Computed values

crystal  symmetry  system  functional  remark  result
Pt atom inserted into amorphous Ru₄₆W₂₈N₂₆  -  inserted into the largest voids, then relaxed, average over sites  DFT-r2SCAN  a learned potential made the glass  Pt Bader charge in the transition state for the lowest-barrier migration hop -0.43 e; volume enclosed by the zero-flux surfaces around Pt at the lowest-barrier hop's saddle point 18.8 Å³; atomic magnetic moment of Pt at the saddle of the minimum-barrier hop 0 Bohr magnetons; dNN(Pt) at the saddle point of the lowest-barrier hop 2.32 Å
PtAl2  Fm-3m  -  DFT-r2SCAN  not checked against measurements  area-normalised bulk conductance in the ballistic limit ([011] direction, 300 K) 0.890 ×10¹⁵ S/m²
bare InAs(110)  -  N atom (in C2H6N; bonded to 2 C, and to In of the surface) of the adsorbed product of the step SiMe3(NMe2) → SiMe3* + NMe2*, coverage 0.64 per nm²  r2SCAN+rVV10  the product may have lower forms  smallest bond length d(N–C) 1.44 Å; longest N–C bond 1.45 Å; adsorbate–surface N–In bond length 2.08 Å; perpendicular height above the outermost heavy atom of the adsorbate-free substrate 1.7 Å
4H-SiC  -  pair made of a C-on-Si antisite defect and F in an interstitial position, Si(h) site, total magnetization 1 μ_B (q = 0) and 0 μ_B (q = -1), metastable structure at q = -1  r2SCAN + one-dimensional multiphonon theory with HSE06 coupling  one charge is never the lowest (negative U); the pair isn't bound at some charges; such values missed their lab check badly, and real capture can be far faster  σn (direct multiphonon, 300 K, q = 0) 1.4e-16 cm²
reaction Ir(C2H4)2(Cp)* → Ir(C2H4)(Cp)* + C2H4* on Ir(211) precovered with 7.7 NH per nm²  -  periodic surface cell of 1.82 square nanometres  harmonic transition-state theory on rev-vdW-DF2  this method missed its lab check on clean surfaces' barriers; an adsorbate's ring lies on the surface, and has nearly left its metal; the barrier may be too high, as the path starts above the reactants' lowest state; DFT didn't follow the whole path; may be too fast, as any rise to the separated fragments isn't counted  log₁₀ of the forward rate constant kf (s⁻¹) at 200 °C 8.0; log₁₀ of the forward rate constant kf (s⁻¹) at 300 °C 8.9; log₁₀ of the forward rate constant kf (s⁻¹) at 400 °C 9.5
transition state of the gas-phase ligand exchange MoH2(EtCp)2 + Zn(C2H5)2 → MoH(C2H5)(EtCp)2 + ZnH(C2H5)  -  singlet-state reaction  ωB97X-D3(BJ)  -  magnitude of the imaginary vibrational frequency 402 cm^-1; length of the additional Mo-Zn bond between the two reactants 2.90 Å; Mayer bond order of the additional Mo–Zn bond between the two reactants 0.23; Hirshfeld charge of the first reactant fragment 0.31 e
WN  Pm-3m  dissolved Sc, rich limits set by the pure elements or spontaneous vacancies, ignoring other compounds  optB86b-vdW on r2SCAN geometries  not checked against measurements; this route is in doubt  activation energy for interstitial diffusion at equilibrium under W-rich conditions, referenced to the most stable site 7.22 eV; activation energy for interstitial diffusion at equilibrium under N-rich conditions, referenced to the most stable site 7.22 eV
amorphous InGaZnO_x (In/Ga/Zn molar ratio 3/1/1)  -  O atom (bonded to 1 In, 1 Ga and 1 Zn; 2.90 Å from the defect) at interstitial H (charge -1; as a hydroxyl; nearest metals Zn at 2.6 Å, In at 2.9 Å, In at 2.9 Å, Ga at 3.0 Å and In at 3.1 Å)  DFT-r2SCAN  such values missed their lab check; a learned potential made the glass; it may ionize in a larger cell; metals trap two of the electrons, and in HSE06 such forms are almost never as stable as charge +1  ¹⁷O quadrupolar coupling constant C_Q 3.07 MHz; ηQ 0.88
amorphous In-Ga oxide (In:Ga = 2:1)  -  O atom (bonded to 3 In and 1 Ga; 2.56 Å from the defect) at an O vacancy holding one H (charge -1; as H on metal; the missing O was bonded to 1 In and 2 Ga; nearest metals Ga at 1.7 Å, Ga at 1.9 Å, In at 1.9 Å, In at 3.2 Å and In at 3.3 Å)  LAK on r2SCAN geometries  such values missed their lab check; a learned potential made the glass; it may ionize in a larger cell; metals trap two of the electrons, and in HSE06 such forms are almost never as stable as charge +1  ¹⁷O quadrupolar coupling constant C_Q 1.81 MHz
SiO₂(101) (α-cristobalite, 4.9 single silanols/nm²)  -  band of the Si-O stretch of OH bonded to Ru and Si (one mode per cell) at the reacting site after the step O-H* + Ru(EtCp)(dmpd) → O-Ru(dmpd)* + EtCpH (dmpd = 2,4-dimethylpentadienyl), slab model with a cell area of 1.6 nm²  DFT-PBEsol  the product may have lower forms  mean bond distance of the stretching bonds 1.664 Å
Mo₃Si  Pm3̄n  diffusion of interstitial Cu  DFT-r2SCAN  -  Q_Bader(Cu), lowest-energy state -0.87 e; magnetic moment of Cu in the lowest-energy state 0 Bohr magnetons; relaxation volume in the lowest-energy state 18.3 Å³; closest Cu-Si contact in the lowest-energy structure 2.05 Å; closest Cu-Mo contact in the lowest-energy structure 2.25 Å
migration of atomic hydrogen into the Ru(101̄5) stepped surface  -  hydrogen at 1.0 atoms per nm², moving from its lowest energy minimum at depths up to 2.15 Å to its lowest at depths of 2.15 to 4.3 Å  BEEF-vdW on rescaled rev-vdW-DF2 geometries  not checked against measurements; not the effective barrier, as the route passes a lower minimum that would trap the atom  saddle-point energy relative to the initial site, ZPE not included 0.53 eV
Hf₂Si₂O₅N₂ in the amorphous state  -  reaction Si-N + HCl → Si-Cl + H-N of one molecule with one Si-N bond, at one 1.7 Å bond picked for a low transition state, with the attacked Si bonded to 3 O and 1 N, and the leaving N to 2 Si and 2 Hf at angles of 88°, 121° and 142° to the bond, in the product  r2SCAN+rVV10  a learned potential made the glass; the attacked bond doesn't fully break  d(Si–N) between the attacked and leaving atoms 1.81 Å; distance between the attacked Si and the Cl of the molecule 2.29 Å; distance between the Cl of the molecule and the transferred H 2.07 Å; d(N_leaving–H_transferred) 1.05 Å
monoclinic Ga₂O₃  -  pair made of a Zn-for-Ga substitution and a Zr-for-Ga substitution, charge +1, spin 1/2, on the Ga site with 4 O at a mean 1.84 Å and the Ga site with 6 O at a mean 2.00 Å, about C1 symmetry, nucleus: Ga with 4 O at 1.83 to 1.87 Å, 3.19 Å from the atom with the most spin  PBEsol on HSE06 geometries  the isotropic part lacks core polarization  A_iso(⁶⁹Ga) -30.4 MHz; b(⁶⁹Ga) (axial hf term, A∥ = a + 2b) 0.85 MHz
zinc-blende ZnSe  F-43m  P on Se's site, in its lowest form at each charge  DFT-HSE06  not checked against measurements  relaxation volume ΔV_rel of the 0 charge state -3.5 Å³; dE_f/dε for biaxial strain in the (001) plane, tension positive, q = 0 12 meV/%; strain sensitivity of the defect formation energy under [110] uniaxial tensile stress, signed minimum over orientations (q = 0) -7 meV/%; rate of change of the formation energy with uniaxial-stress tensile strain along [110], q = 0, highest value over orientations 19 meV/%
amorphous In-Ga-Zn oxide (In:Ga:Zn = 2:3:1)  -  In atom (bonded to 5 O at 2.07 to 2.33 Å), defect-free, quenched sample 4  r2SCAN with semicore states  such values missed their lab check, which had only other elements; a learned potential made the glass  C_Q(¹¹⁵In) 234 MHz
two-Si-coordinated N dangling bond with extra H near the interface of Si₃N₄ and the polar faces of Al₀.₂₅Ga₀.₇₅N  -  Si₃N₄/Al₀.₂₅Ga₀.₇₅N interface #2 (N-polar, (0001̄)), 2.6 Å on the amorphous Si₃N₄ side  HISS  one site in one model; shallow levels aren't counted; a lower structure may be missing; a form with H as a separate proton is probably lower  stable charge state across the Al₀.₂₅Ga₀.₇₅N band gap 0.00 e
gallium zinc oxide (amorphous, 5 Ga per 1 Zn)  -  O atom (bonded to 3 Ga; 1.90 Å from the defect) at an O vacancy (charge +2; the missing O was bonded to 3 Ga; nearest metals Ga at 1.5 Å, Ga at 2.0 Å, Ga at 2.8 Å, Ga at 3.0 Å and Ga at 3.4 Å)  DFT-r2SCAN  such values missed their lab check; a learned potential made the glass  ¹⁷O quadrupolar coupling constant C_Q 4.41 MHz; ηQ 0.44
IrAl  Pm3̄m  vacancy-assisted Cd migration, Al-site substitutional–vacancy pair, vacancy also on the Al site  PBEsol on r2SCAN geometries  not checked against measurements  Eb(solute–vacancy), with Eb > 0 for attraction -0.10 eV
reaction [B(H₂PO₄)(OH)₂] + H₃PO₄ ⇌ [B(H₂PO₄)₂(OH)(H₂O)] in aqueous solution  -  ligand, in any protonation state: phosphate  DLPNO-CCSD(T)/CBS//B3LYP-D4 plus ωB97M-V/SMD solvation with no outer waters  not checked against measurements, and ωB97M-V/SMD's mean absolute error on binding constants is 9.3 log units  log K at 25 °C -2.3
Si–O scission in Si(OH)₂F-OH(aq) by H₃PO₄ + H₃O⁺  -  explicit solvation by 3 extra waters, 1 molar etchant in preassociated form, associative channel  r2SCAN-D4/SMD//B3LYP-D4  this method missed its lab check  ΔG‡ at 25 °C (maximum rise in G from the reactants or any prior minimum) 46.7 kJ/mol; per-bond log10 TST rate (rate in s⁻¹) for 1 M preassociated etchant at T = 25 °C 4.6
Si(100)-(2×1), with one H on each dimer atom  -  reaction Si-H* + Ti(NMe2)4 → Si-NMe2* + TiH(NMe2)3 (ligand's swap with surface hydrogen), 1.18 nm² cell  rev-vdW-DF2//r2SCAN+rVV10  not checked against measurements  energy barrier relative to the adsorbed reactants 0.90 eV; TS energy relative to isolated reactants 0.24 eV; ΔE‡_rev (adsorbed products → TS) 0.38 eV; overall barrier for reaction and desorption, taken as the largest uphill energy difference from any earlier to any later state 1.10 eV
amorphous InGaZnO4 (cooled at 3 K/ps)  -  O atom (bonded to 3 In and 1 Zn; 3.50 Å from the defect) at an O vacancy holding one H (charge -1; as H on metal; the missing O was bonded to 1 In, 1 Ga and 1 Zn; nearest metals Ga at 1.6 Å, In at 1.9 Å, Zn at 1.9 Å, Ga at 3.2 Å and In at 3.5 Å)  LAK on r2SCAN geometries  such values missed their lab check; a learned potential made the glass; metals trap two of the electrons, and in HSE06 such forms are almost never as stable as charge +1; includes a lasting rearrangement of the glass; the sign means little, as η is near 1  ¹⁷O quadrupolar coupling constant C_Q 2.10 MHz
B-substituted GaN (P63mc, Ga-site dopant fraction 1.39%, dopant density 6.1×10²⁰ cm⁻³)  -  periodic dopants in the neutral charge state, lattice vectors of the r2SCAN-relaxed undoped host, spin-orbit effects omitted  DFT-r2SCAN  not checked against measurements  valence-band shift ΔEv relative to the undoped crystal, aligned at the host cores 0.007 eV; VBM spectral weight 98 %; VBM weight on B 0.1 %; energy shift of the bottom of the conduction band on doping, with the cores of the host atoms lined up -0.015 eV; spectral weight retained by the conduction band edge 99 %; B character of the CBM 0.4 %